Calculated properties

1. a-Si3N4 with 4.3 NH2/nm² and 4.3 NH/nm², HfCl4 adsorbed, 1.16 nm² cell: transition-state theory on r²SCAN+rVV10 (remark: not checked against measurements; one patch of a glass that a learned potential made; the slab has a lower form) Arrhenius activation energy of molecular desorption at 250 °C 1.96 eV, log10 A (s⁻¹), molecular desorption, 250 °C 17.7, common logarithm of k_des in s⁻¹ for the molecularly adsorbed species leaving intact at 150 °C -5.6, common logarithm of k_des in s⁻¹ for the molecularly adsorbed species leaving intact at 250 °C -1.1, common logarithm of k_des in s⁻¹ for the molecularly adsorbed species leaving intact at 350 °C 1.9, common logarithm of k_des in s⁻¹ for the molecularly adsorbed species leaving intact at 450 °C 4.0
2. a-SiO2 with an OH site density of 4.1 sites/nm², bis(cyclopentadienyl)dimethylhafnium adsorbed on a full inhibitor layer of acetic acid (bound by AcOH + OH* → C2H3O2* + H2O; 3.4 per nm²), 1.45 nm² cell: transition-state theory on r²SCAN+rVV10 (remark: not checked against measurements; one patch of a glass that a learned potential made; the slab has a lower form; with estimated vibrations) Arrhenius activation energy of molecular desorption at 250 °C 0.69 eV, log10 A (s⁻¹), molecular desorption, 250 °C 17.8, common logarithm of k_des in s⁻¹ for the molecularly adsorbed species leaving intact at 150 °C 9.6, common logarithm of k_des in s⁻¹ for the molecularly adsorbed species leaving intact at 250 °C 11.2, common logarithm of k_des in s⁻¹ for the molecularly adsorbed species leaving intact at 350 °C 12.2
3. clean W(110), methoxo(methyl)bis(methylcyclopentadienyl)hafnium adsorbed on a full inhibitor layer of butanal (bound by butanal → C4H7O* + ½ H2; 4.0 per nm²), 1.48 nm² cell: transition-state theory on r²SCAN+rVV10 (remark: not checked against measurements; with estimated vibrations) Arrhenius activation energy of molecular desorption at 250 °C 0.66 eV, log10 A (s⁻¹), molecular desorption, 250 °C 18.8, common logarithm of k_des in s⁻¹ for the molecularly adsorbed species leaving intact at 150 °C 10.8, common logarithm of k_des in s⁻¹ for the molecularly adsorbed species leaving intact at 250 °C 12.4
4. a-Al2O3 with an OH site density of 7.2 sites/nm², MoCl5 adsorbed on a full inhibitor layer of methanethiol (bound by MeSH + OH* → CH3S* + H2O; 4.5 per nm²), less one molecule per cell,, 1.11 nm² cell: transition-state theory on optB88-vdW//r²SCAN+rVV10 (remark: not checked against measurements; one patch of a glass that a learned potential made; the slab has a lower form; with estimated vibrations) Arrhenius activation energy of molecular desorption at 400 °C 1.66 eV, common logarithm of k_des in s⁻¹ for the molecularly adsorbed species leaving intact at 250 °C 3.5, common logarithm of k_des in s⁻¹ for the molecularly adsorbed species leaving intact at 400 °C 7.0, common logarithm of k_des in s⁻¹ for the molecularly adsorbed species leaving intact at 550 °C 9.3
5. TiN(111), with a full layer of O in the places of the next N, and H on one O in three, dicarbonyl(methylcyclopentadienyl)(nitrosyl)molybdenum adsorbed, 0.93 nm² cell: transition-state theory on rev-vdW-DF2//r²SCAN+rVV10 (remark: not checked against measurements) Arrhenius activation energy of molecular desorption at 250 °C 0.70 eV, common logarithm of k_des in s⁻¹ for the molecularly adsorbed species leaving intact at 150 °C 9.8, common logarithm of k_des in s⁻¹ for the molecularly adsorbed species leaving intact at 250 °C 11.4, common logarithm of k_des in s⁻¹ for the molecularly adsorbed species leaving intact at 350 °C 12.5
6. Ru(0001) precovered with one monolayer of H in threefold fcc hollows, bis(ethylcyclopentadienyl)ruthenium adsorbed, 1.01 nm² cell: transition-state theory on r²SCAN+rVV10 (remark: not checked against measurements; another reaction may be faster) Arrhenius activation energy of molecular desorption at 250 °C 0.86 eV, log10 A (s⁻¹), molecular desorption, 250 °C 16.9, common logarithm of k_des in s⁻¹ for the molecularly adsorbed species leaving intact at 150 °C 6.6, common logarithm of k_des in s⁻¹ for the molecularly adsorbed species leaving intact at 250 °C 8.6, common logarithm of k_des in s⁻¹ for the molecularly adsorbed species leaving intact at 350 °C 9.9, common logarithm of k_des in s⁻¹ for the molecularly adsorbed species leaving intact at 450 °C 10.8
7. a-TiO2 with an OH site density of 4.1 sites/nm², Mo(CO)6 adsorbed, 1.46 nm² cell: transition-state theory on optB88-vdW//r²SCAN+rVV10 (remark: not checked against measurements; one patch of a glass that a learned potential made) Arrhenius activation energy of molecular desorption at 250 °C 0.73 eV, common logarithm of k_des in s⁻¹ for the molecularly adsorbed species leaving intact at 150 °C 8.2, common logarithm of k_des in s⁻¹ for the molecularly adsorbed species leaving intact at 250 °C 9.9, common logarithm of k_des in s⁻¹ for the molecularly adsorbed species leaving intact at 350 °C 11.0, common logarithm of k_des in s⁻¹ for the molecularly adsorbed species leaving intact at 450 °C 11.7
8. clean Mo(110), bis(ethylcyclopentadienyl)ruthenium adsorbed on a full inhibitor layer of 3-hexyne (bound by hexyne → C6H9* + ½ H2; 3.3 per nm²), 1.54 nm² cell: transition-state theory on optB88-vdW//r²SCAN+rVV10 (remark: not checked against measurements; with estimated vibrations) Arrhenius activation energy of molecular desorption at 250 °C 0.87 eV, common logarithm of k_des in s⁻¹ for the molecularly adsorbed species leaving intact at 150 °C 7.9, common logarithm of k_des in s⁻¹ for the molecularly adsorbed species leaving intact at 250 °C 9.9, common logarithm of k_des in s⁻¹ for the molecularly adsorbed species leaving intact at 350 °C 11.2
9. bare Ge(100), with buckled dimers (p(2×2)), SiHCl3 adsorbed, 1.28 nm² cell: transition-state theory on HSE06-D3(BJ)//r²SCAN+rVV10 (remark: not checked against measurements) Arrhenius activation energy of molecular desorption at 250 °C 0.57 eV, common logarithm of k_des in s⁻¹ for the molecularly adsorbed species leaving intact at 150 °C 9.1, common logarithm of k_des in s⁻¹ for the molecularly adsorbed species leaving intact at 250 °C 10.5, common logarithm of k_des in s⁻¹ for the molecularly adsorbed species leaving intact at 350 °C 11.3, common logarithm of k_des in s⁻¹ for the molecularly adsorbed species leaving intact at 450 °C 11.9
10. Co native oxide surface model: wurtzite CoO(0001), 5.7 OH/nm², all bridging, bis(ethylcyclopentadienyl)ruthenium adsorbed on a full inhibitor layer of acetic acid (bound by AcOH + OH* → C2H3O2* + H2O; 5.7 per nm²), less one molecule per cell,, 1.40 nm² cell: transition-state theory on HSE06-D3(BJ)//r²SCAN+rVV10 (remark: not checked against measurements; with estimated vibrations) Arrhenius activation energy of molecular desorption at 250 °C 0.69 eV, common logarithm of k_des in s⁻¹ for the molecularly adsorbed species leaving intact at 150 °C 10.0, common logarithm of k_des in s⁻¹ for the molecularly adsorbed species leaving intact at 250 °C 11.6, common logarithm of k_des in s⁻¹ for the molecularly adsorbed species leaving intact at 350 °C 12.7
11. a-HfO2 with an OH site density of 6.7 sites/nm², HfCl4 adsorbed on a full inhibitor layer of 2,2,6,6-tetramethyl-3,5-heptanedione (enol) (bound by Hthd + OH* → C11H19O2* + H2O; 1.7 per nm²), less one molecule per cell,, 1.19 nm² cell: transition-state theory on HSE06-D3(BJ)//r²SCAN+rVV10 (remark: not checked against measurements; one patch of a glass that a learned potential made; with estimated vibrations) Arrhenius activation energy of molecular desorption at 250 °C 2.99 eV, common logarithm of k_des in s⁻¹ for the molecularly adsorbed species leaving intact at 150 °C -17.5, common logarithm of k_des in s⁻¹ for the molecularly adsorbed species leaving intact at 250 °C -10.6, common logarithm of k_des in s⁻¹ for the molecularly adsorbed species leaving intact at 350 °C -6.0
12. amorphous MoO3 with 4.1 OH per nm² (a model of molybdenum's native oxide), MoO2Cl2 adsorbed on a full inhibitor layer of aniline (bound by aniline + OH* → C6H6N* + H2O; 2.7 per nm²), 1.46 nm² cell: transition-state theory on r²SCAN+rVV10 (remark: not checked against measurements; one patch of a glass that a learned potential made; with estimated vibrations) Arrhenius activation energy of molecular desorption at 400 °C 0.81 eV, log10 A (s⁻¹), molecular desorption, 400 °C 18.1, common logarithm of k_des in s⁻¹ for the molecularly adsorbed species leaving intact at 250 °C 10.3, common logarithm of k_des in s⁻¹ for the molecularly adsorbed species leaving intact at 400 °C 12.0, common logarithm of k_des in s⁻¹ for the molecularly adsorbed species leaving intact at 550 °C 13.1
13. clean NiSi(010) facet (space group No. 62 in the Pnma setting, shortest lattice vector b), HfCl4 adsorbed on a full inhibitor layer of aniline (bound by aniline → C6H6N* + H*; 2.7 per nm²), less one molecule per cell,, 1.13 nm² cell: transition-state theory on optB88-vdW//r²SCAN+rVV10 (remark: not checked against measurements; the slab has a lower form; with estimated vibrations) Arrhenius activation energy of molecular desorption at 250 °C 1.30 eV, common logarithm of k_des in s⁻¹ for the molecularly adsorbed species leaving intact at 150 °C 2.5, common logarithm of k_des in s⁻¹ for the molecularly adsorbed species leaving intact at 250 °C 5.5, common logarithm of k_des in s⁻¹ for the molecularly adsorbed species leaving intact at 350 °C 7.5
14. Cu2O(100) with 5.6 bridging OH per nm² (a model of copper's native oxide), trimethoxy(propyl)silane adsorbed, 1.43 nm² cell: transition-state theory on rev-vdW-DF2//r²SCAN+rVV10 (remark: not checked against measurements) Arrhenius activation energy of molecular desorption at 250 °C 0.82 eV, common logarithm of k_des in s⁻¹ for the molecularly adsorbed species leaving intact at 150 °C 9.6, common logarithm of k_des in s⁻¹ for the molecularly adsorbed species leaving intact at 250 °C 11.5, common logarithm of k_des in s⁻¹ for the molecularly adsorbed species leaving intact at 350 °C 12.8
15. clean Cu(111), (cyclopentadienyl)tris(dimethylamido)hafnium adsorbed on a full inhibitor layer of trichloro(propyl)silane (bound by Si(nPr)Cl3 → SiC3H7Cl2* + Cl*; 2.0 per nm²), less one molecule per cell,, 1.48 nm² cell: transition-state theory on r²SCAN+rVV10 (remark: not checked against measurements; the inhibitors move aside, over an unknown barrier; with estimated vibrations) Arrhenius activation energy of molecular desorption at 250 °C 1.41 eV, log10 A (s⁻¹), molecular desorption, 250 °C 19.1, common logarithm of k_des in s⁻¹ for the molecularly adsorbed species leaving intact at 150 °C 2.3, common logarithm of k_des in s⁻¹ for the molecularly adsorbed species leaving intact at 250 °C 5.5, common logarithm of k_des in s⁻¹ for the molecularly adsorbed species leaving intact at 350 °C 7.7
16. clean Co(0001), Hf(NO3)4 adsorbed, 0.84 nm² cell: transition-state theory on optB88-vdW//r²SCAN+rVV10 (remark: not checked against measurements; a lower, reacted state exists) Arrhenius activation energy of molecular desorption at 250 °C 2.31 eV, common logarithm of k_des in s⁻¹ for the molecularly adsorbed species leaving intact at 150 °C -8.0, common logarithm of k_des in s⁻¹ for the molecularly adsorbed species leaving intact at 250 °C -2.7, common logarithm of k_des in s⁻¹ for the molecularly adsorbed species leaving intact at 350 °C 0.8, common logarithm of k_des in s⁻¹ for the molecularly adsorbed species leaving intact at 450 °C 3.4
17. hydroxylated m-ZrO2(-111) with 4.5 bridging OH/nm², tetrakis(dimethylamido)zirconium adsorbed, 1.33 nm² cell: transition-state theory on r²SCAN+rVV10 (remark: not checked against measurements; includes a rearrangement of the surface) Arrhenius activation energy of molecular desorption at 250 °C 2.92 eV, log10 A (s⁻¹), molecular desorption, 250 °C 25.5, common logarithm of k_des in s⁻¹ for the molecularly adsorbed species leaving intact at 150 °C -9.2, common logarithm of k_des in s⁻¹ for the molecularly adsorbed species leaving intact at 250 °C -2.6, common logarithm of k_des in s⁻¹ for the molecularly adsorbed species leaving intact at 350 °C 1.9, common logarithm of k_des in s⁻¹ for the molecularly adsorbed species leaving intact at 450 °C 5.2